formula & space group & theory & calculated min. direct gap [eV] \\
\hline
HfSnPt2S8 & P2/m & HSE06 & 1.409 \\